Calculated properties

Task: estimate the harmonic transition-state theory on RPBE//rev-vdW-DF2 result for the reaction Ti(CH3)Cl3* → Ti(CH2)Cl3* + H* on Al-terminated γ-TiAl(110) precovered with 6.6 C2H5 per nm² (A = 1.37 nm²) (remark: the surface itself rearranges; an adsorbed state may be short-lived; the layer rearranges into a higher form than its reference, and a lower one may exist; may include a further rebuilding of the surface; may be too fast, as any rise to the separated fragments isn't counted; the reactant is unbound in this method, so this means little).
Answer: log10 of the forward rate constant in s⁻¹ at 200 °C -25.6, log10 of the forward rate constant in s⁻¹ at 300 °C -19.1 and log10 of the forward rate constant in s⁻¹ at 400 °C -14.5

Task: estimate the r2SCAN on HSE06 geometries result for the complex formed by the N self-interstitial and Y substituting for Al in AlN (aluminum nitride) (charge +1, spin 1, about C1 symmetry, nucleus: N with 4 Al at 1.84 to 1.91 Å, 2.89 Å from the atom with the most spin).
Answer: quadrupolar coupling constant CQ for nitrogen-14 0.38 MHz and net unpaired spin inside the atomic Voronoi polyhedron 0.031 electrons

Task: estimate the PBEsol on HSE06 geometries result for the complex formed by P substituting for N and Fe substituting for Ga in GaN (gallium nitride) (charge 0, spin 5/2, about C3v symmetry, nucleus: Ga with 3 N at 1.93 to 1.94 Å and 1 P at 2.22 Å, 3.69 Å from the atom with the most spin, mean of 3 alike) (remark: the isotropic part lacks core polarization).
Answer: ⁶⁹Ga isotropic hyperfine coupling 8.15 MHz and axial hyperfine coupling constant b of ⁶⁹Ga (with A∥ = a + 2b) 2.00 MHz

Q: What does transition-state theory with Eckart tunneling on PW6B95-D3(BJ)//ωB97X-D3(BJ) give for the vapor-phase ligand metathesis of CuI with SiCl4 giving CuCl and SiCl3I (remark: not checked against measurements)?
A: The log₁₀[k∞(100 °C)/(cm³ molec⁻¹ s⁻¹)] is -20.1, the log₁₀[k∞(200 °C)/(cm³ molec⁻¹ s⁻¹)] is -18.8, the log₁₀[k∞(300 °C)/(cm³ molec⁻¹ s⁻¹)] is -17.8 and the log₁₀[k∞(400 °C)/(cm³ molec⁻¹ s⁻¹)] is -17.2.

Q: What does PBEsol (partly with r2SCAN force constants) + T-matrix give for Ni substituting for Si in zinc-blende silicon carbide (net charge: -1, number of unpaired electrons: 3) (remark: not checked against measurements; the defect's scattering is probably a little low; a charged defect's resonance can depend on the cell's size; leaves out scattering by the defect's spin or reorientation; from a small supercell, whose images affect the defect strongly)?
A: The ν_res, lowest resonant scattering frequency of phonons, sharp or broad, from phase shifts is 5.7 THz.

Task: estimate the HSE06 ΔSCF result for a C atom (bonded to 4 Si at 1.75 to 1.88 Å; 2.5 Å from the defect's centre; 1.6 Å into the 4H-SiC from the interface at the Si face (0001) of 4H-SiC) at a C dangling bond (backed by three Si, a C adatom over a second-layer C) with N in place of the C (charge 0; 0.3 Å into the amorphous SiO2 from the interface at the Si face (0001) of 4H-SiC) in a stack of SiO2 on the polar faces of 4H-SiC (remark: atoms' shifts narrowly missed their lab check; one small model of the interface; atoms move off their sites).
Answer: C 1s binding energy shift with respect to the same atom without the defect 1.11 eV

Q: What does LAK with a full core hole on r2SCAN geometries give for an O atom (of a hydroxyl; neighbours Zn at 1.96 Å (which has 4 O), Zn at 2.00 Å (4 O), Zn at 2.21 Å (4 O); H at 0.979 Å; 0.98 Å from the defect) at interstitial H (charge +1; as a hydroxyl; nearest metals Zn at 2.4 Å, Zn at 2.4 Å, Zn at 2.6 Å, Ga at 2.8 Å and Zn at 2.8 Å) in amorphous In-Ga-Zn-O (In:Ga:Zn = 1:3:6) (remark: such values missed their lab check; a learned potential made the glass; includes a lasting rearrangement of the glass)?
A: The O K-edge XAS onset shift vs. the same atom in the defect-free structure is 2.33 eV and the change in oxygen K-edge X-ray absorption centroid energy from that of the same atom without the defect is 0.64 eV.

Q: What does HSE06 hybrid DFT give for the complex formed by Si substituting for Y and Ca substituting for Y in cubic yttrium oxide (Ia-3) (global-minimum configuration found for each charge state) (remark: the pair may not be bound; its two charges lie on unlike sites or axes; not checked against measurements)?
A: The ε(2−/0) − Ev is 5.01 eV, the dε(0/-2)/dP, referenced to the VBM is 43 meV/GPa and the pressure coefficient of EC − ε(0/-2) is -14 meV/GPa.

Q: What does r2SCAN+rVV10 give for a single In adatom at a B step (with a triangular microfacet) of Zn(0001) (remark: this method missed its lab check on barriers)?
A: The Ea for hopping along the step foot is 0.062 eV, the energy barrier for an adatom at the upper step edge to hop down to the lower terrace is 0.188 eV and the step-edge exchange barrier for downward transport, referenced to the adatom at the upper edge is 0.231 eV.

Task: estimate the HSE06 on r2SCAN geometries result for crystalline InGaZnO4 (R3m) at a substitutional V doping level of 1.4×10²¹/cm³ (Zn-site fraction 11.1%) (crystalline, separate Ga and Zn layers, periodic dopants (q = 0), undoped r2SCAN cell, w/o SOC) (remark: this method missed its lab check).
Answer: calculated Δ(EC − EV) of the pristine host with the same density n of jellium-compensated electrons -0.130 eV, blue shift of the absorption edge of the undoped host at the same electron concentration in jellium 1.257 eV, optical effective mass of the undoped host with the same number of electrons added in a jellium background 0.443 mₑ and intraband plasma frequency of the pure host at equal electron doping with a homogeneous neutralizing background 2.06 eV

Q: What does r2SCAN meta-GGA give for the complex formed by an O vacancy and C substituting for O in baddeleyite-type hafnium oxide (O sites: CN = 4 to Hf, d_avg = 2.20 Å, and CN = 3 to Hf, d_avg = 2.08 Å, M = 1 μB (q = +3), 0 μB (q = +2), metastable at q = +3) (remark: it has rearranged away from the named sites; one charge is never the lowest (negative U); such values missed their lab check)?
A: The E_rel (q = +3, from the q = +2 geometry) is 0.96 eV, the SHR in charge state +3, from the geometry of charge state +2 is 33, the ħΩ (charge +3, +3/+2 configuration coordinate) is 23 meV, the E_rel (q = +2, from the q = +3 geometry) is 0.97 eV, the SHR in charge state +2, from the geometry of charge state +3 is 33 and the ħΩ (charge +2, +3/+2 configuration coordinate) is 24 meV.

Task: estimate the PBEsol on r2SCAN geometries result for Os substituting for Ni in Ni2Si (dinickel silicide) (Pnma) (lowest-energy inequivalent site, rich limits bounded by the elemental phases or spontaneous vacancy formation, competing compounds not considered) (remark: not checked against measurements).
Answer: Os impurity formation energy in the Ni-rich limit, referenced to bulk Os 0.86 eV and Os impurity formation energy in the Si-rich limit, referenced to bulk Os -0.08 eV

Task: estimate the r2SCAN+rVV10 result for the Zn_3 cluster on the clean wurtzite ZnO(10-10) surface (most stable structure located, not reacted with the substrate) (remark: this method missed its lab check; the flat form isn't level).
Answer: Eb/n relative to isolated adatoms (positive = attractive) -0.05 eV, dissociation energy for loss of one atom as an isolated adatom -0.02 eV, per-atom energy with the bulk metal as zero 0.65 eV and average binding energy per atom of the supported cluster, free-atom reference (positive = bound) 1.04 eV

Task: estimate the rev-vdW-DF2 result for chd adsorbed on Mo(110) precovered with 1.7 C6H6 per nm² (1.75 nm² cell, chd: 1,3-cyclohexadiene) (remark: this method missed its lab check on clean surfaces).
Answer: surface binding energy of the adsorbate, Eb (negative if bound) -2.49 eV

Q: What does ωB97M-V/C-PCM//B3LYP-D4 give for the aqueous cleavage of the Si-N bond of Si(NH2)2(OH)-NHSiH3 (a cluster model of silicon nitride) by H3PO4 (1 further explicit water, etchant at 1 mol/L, associative path) (remark: this method missed its lab check; the change with temperature is unreliable; probably overstates the barrier, as another protonated group would leave first; ωB97M-V's Si-N barriers are far below those from measured etch rates)?
A: The log10 of the Eyring rate constant per bond (s⁻¹) at 80 °C and 1 M etchant is 8.0 and the log10 of the Eyring rate constant per bond (s⁻¹) at 160 °C and 1 M etchant is 7.6.

Task: estimate the PBEsol on HSE06 geometries result for the complex formed by a Mg vacancy and Na substituting for Mg in MgO (magnesium oxide) (charge 0, spin 3/2, about Cs symmetry, nucleus: O with 6 Mg at 2.09 to 2.16 Å, 2.77 Å from the atom with the most spin).
Answer: ¹⁷O A_iso -1.81 MHz, uniaxial hyperfine constant b of the oxygen-17 nucleus (A∥ = a + 2b) -4.58 MHz, oxygen-17 quadrupole coupling constant (QCC) -1.33 MHz and net unpaired spin inside the atomic Voronoi polyhedron 0.088 electrons